{"formula": "Os2HfSc", "sg": "Fm-3m", "case": "(3 1 0) slab", "xc": "PBEsol", "work function Φ [eV]": 3.86}